Calculated properties

According to RPBE//rev-vdW-DF2, the reaction CoCp(CO)2* → Co(CO)2* + (Cp)* on Co/Si-terminated CoSi2(110) (remark: it probably has a faster way to split) has an energy barrier for the surface reaction from the adsorbed initial state of 0.21 eV and a transition-state energy relative to the gas-phase reactant of -0.08 eV.
At the RPBE//rev-vdW-DF2 level, SiF* → F* + Si* on the Si-terminated (110) surface of Mo5Si3 (remark: the saddle has no imaginary mode on a rigid slab) shows an energy barrier for the surface reaction from the adsorbed initial state of 1.28 eV.
According to optB88-vdW//rev-vdW-DF2, the reaction CO2* → CO* + O* on Ru(0001) precovered with 5.9 CO per nm² (1.02 nm² cell) (remark: the same calculation in rev-vdW-DF2 missed its lab check on clean surfaces' barriers) has an energy barrier for the surface reaction from the adsorbed initial state of 0.23 eV, a reverse barrier height, E_b,rev, from products at infinite separation on the surface of 1.54 eV and an E_TS(covered) − E_TS(clean), both relative to the gas phase of 0.13 eV.
At the RPBE//rev-vdW-DF2 level, SiCl2(CH3)2* dissociation to SiCl(CH3)2* + Cl* at the (111) surface of nickel (remark: further bonds break past the saddle; the reactant is unbound in this method, so this means little) shows an energy barrier for the surface reaction from the adsorbed initial state of 0.94 eV.
At the RPBE//rev-vdW-DF2 level, the reaction SiCl4* → SiCl3* + Cl* on Mo(110) (remark: the saddle is mainly another motion than the bond's breaking; further bonds break past the saddle; the reactant is unbound in this method, so this means little) shows an energy barrier for the surface reaction from the adsorbed initial state of 0.09 eV.
At the optB88-vdW//rev-vdW-DF2 level, the reaction Ni(CH2CHCH)(Cp)* → Ni(Cp)* + CH2CHCH* on Si-terminated NiSi2(111) (remark: the same calculation in rev-vdW-DF2 missed its lab check; DFT didn't follow the whole path) shows an energy barrier for the surface reaction from the adsorbed initial state of 0.20 eV.
According to optB88-vdW//rev-vdW-DF2, the reaction OH* → H* + O* on Rh(111) precovered with 9.9 O per nm² (1.01 nm² cell) (remark: the same calculation in rev-vdW-DF2 missed its lab check on clean surfaces' barriers; the layer rearranges into a higher form than its reference, and a lower one may exist; the search may have missed a lower arrangement of the layer) has an energy barrier for the surface reaction from the adsorbed initial state of 1.43 eV and an E_TS(covered) − E_TS(clean), both relative to the gas phase of 1.24 eV.
According to RPBE//rev-vdW-DF2, the dissociation step *SiH(CH3)2 → *SiHCH3 + *CH3 on the (111) facet of Ir (remark: the path may rise further; only an estimate, as no saddle converged; a reactant or product has no intact minimum; further bonds break past the saddle) has an energy barrier for the surface reaction from the adsorbed initial state of 0.17 eV.
According to r2SCAN+rVV10//rev-vdW-DF2, the reaction SiCl2CH3* → SiClCH3* + Cl* on Ru/Si-terminated CsCl-type RuSi(110) (remark: the same calculation in rev-vdW-DF2 missed its lab check) has an energy barrier for the surface reaction from the adsorbed initial state of 0.78 eV.
At the rev-vdW-DF2 level, breakdown of Ir(CH2CHCH2)(CO)3 already adsorbed on Al/Ir-terminated IrAl(110) into Ir(CO)3* and CH2CHCH2* (remark: this method missed its lab check) shows an energy barrier for the surface reaction from the adsorbed initial state of 0.47 eV and a transition-state energy relative to the gas-phase reactant of -3.14 eV.
At the rev-vdW-DF2 level, the reaction NH2* → NH* + H* on Mo/N-terminated β-Mo2N(001) (remark: this method missed its lab check) shows an energy barrier for the surface reaction from the adsorbed initial state of 1.10 eV.
According to r2SCAN+rVV10//rev-vdW-DF2, the reaction Al(acac)(CH3)2* → Al(acac)(CH3)* + CH3* on Al/Co-terminated CoAl(110) (acac: acetylacetonate) (remark: the same calculation in rev-vdW-DF2 missed its lab check; the program warned about an electronic state; the slab's lower magnetic state isn't used) has an energy barrier for the surface reaction from the adsorbed initial state of 0.35 eV and a transition-state energy relative to the gas-phase reactant of -2.08 eV.
At the RPBE//rev-vdW-DF2 level, H loss from SiH3Cl* to give SiH2Cl* and H* on the Si-terminated (112) facet of tetragonal-phase MoSi2 already carrying 12.1 O adatoms per nm² (1.24 nm² cell) (remark: the surface itself rearranges; the layer has a lower arrangement that the search missed; may include a further rebuilding of the surface) shows an energy barrier for the surface reaction from the adsorbed initial state of 1.42 eV and a reverse barrier height, E_b,rev, from products at infinite separation on the surface of 1.45 eV.
According to r2SCAN+rVV10//rev-vdW-DF2, CH3CHCH2* dissociation to CH3CCH2* + H* at the (111) surface of copper (remark: the same calculation in rev-vdW-DF2 missed its lab check) has an energy barrier for the surface reaction from the adsorbed initial state of 1.42 eV and a transition-state energy relative to the gas-phase reactant of 0.76 eV.
According to RPBE//rev-vdW-DF2, the reaction SiClF3* → SiClF2* + F* on Ni/Si-terminated NiSi(111) (remark: the saddle is mainly another motion than the bond's breaking; the reactant is unbound in this method, so this means little) has an energy barrier for the surface reaction from the adsorbed initial state of 0.92 eV.
At the r2SCAN+rVV10//rev-vdW-DF2 level, Ta(CH3O)3(NH)* → Ta(CH3O)3* + NH* on the N-terminated ε-TaN(10-11) surface (remark: the same calculation in rev-vdW-DF2 missed its lab check; the saddle has no imaginary mode on a rigid slab) shows an energy barrier for the surface reaction from the adsorbed initial state of 0.58 eV.
According to RPBE//rev-vdW-DF2, the surface reaction IrI2* → IrI* + I* on the Si-terminated IrSi(011) surface (axes b < a < c) has an energy barrier for the surface reaction from the adsorbed initial state of 0.20 eV.
At the rev-vdW-DF2 level, the surface reaction Si2Cl6* → SiCl2SiCl3* + Cl* on the Si-terminated PtSi(011) surface (axes b < a < c) (remark: this method missed its lab check) shows an energy barrier for the surface reaction from the adsorbed initial state of 0.41 eV and a transition-state energy relative to the gas-phase reactant of -0.10 eV.
At the rev-vdW-DF2 level, the reaction Co(cyclo[CCHCHCHCH])(Cp)* → Co(Cp)* + cyclo[CCHCHCHCH]* on Co(0001) (remark: this method missed its lab check; the saddle has no imaginary mode on a rigid slab) shows an energy barrier for the surface reaction from the adsorbed initial state of 0.80 eV.
According to optB88-vdW//rev-vdW-DF2, the reaction TaBr3* → TaBr2* + Br* on Al-terminated Al3Ta(110) (remark: the same calculation in rev-vdW-DF2 missed its lab check) has an energy barrier for the surface reaction from the adsorbed initial state of 0.28 eV.
At the optB88-vdW//rev-vdW-DF2 level, CH2C_ads → CH2_ads + C_ads on TiSi2(131) (C54 structure, Si/Ti termination, a < b < c) (remark: the same calculation in rev-vdW-DF2 missed its lab check) shows an energy barrier for the surface reaction from the adsorbed initial state of 1.63 eV.
According to r2SCAN+rVV10//rev-vdW-DF2, the decomposition of chemisorbed or physisorbed CH3Cl to surface-bound CH3 and Cl on Al/Ni-terminated NiAl(110) (remark: the same calculation in rev-vdW-DF2 missed its lab check) has an energy barrier for the surface reaction from the adsorbed initial state of 0.69 eV and a transition-state energy relative to the gas-phase reactant of 0.33 eV.
According to r2SCAN+rVV10//rev-vdW-DF2, H2O(ads) → OH(ads) + H(ads) on Si-terminated RhSi(011) (MnP type, axes b < a < c) (remark: the same calculation in rev-vdW-DF2 missed its lab check) has an energy barrier for the surface reaction from the adsorbed initial state of 0.31 eV and a transition-state energy relative to the gas-phase reactant of -0.46 eV.
According to optB88-vdW//rev-vdW-DF2, the reaction Al(CH3CH(CH3)O)Cl2* → Al(CH3CH(CH3)O)Cl* + Cl* on Al-terminated Al3Ti(110) (remark: the same calculation in rev-vdW-DF2 missed its lab check; the top lies below the separated reactants or products) has an energy barrier for the surface reaction from the adsorbed initial state of 0.28 eV and a transition-state energy relative to the gas-phase reactant of -2.44 eV.
According to r2SCAN+rVV10//rev-vdW-DF2, the decomposition of chemisorbed or physisorbed HCO to surface-bound CO and H on Al/Rh-terminated RhAl(110) (remark: the same calculation in rev-vdW-DF2 missed its lab check) has an energy barrier for the surface reaction from the adsorbed initial state of 0.68 eV.
According to r2SCAN+rVV10//rev-vdW-DF2, the reaction CH2NH* → CH2* + NH* on Si-terminated NbSi2(10-12) (remark: the same calculation in rev-vdW-DF2 missed its lab check; the surface itself rearranges) has an energy barrier for the surface reaction from the adsorbed initial state of 1.01 eV and a transition-state energy relative to the gas-phase reactant of -1.09 eV.
At the RPBE//rev-vdW-DF2 level, CH3CHCHC* dissociation to CH2CHCHC* + H* at the (110) surface of tungsten shows an energy barrier for the surface reaction from the adsorbed initial state of 0.55 eV.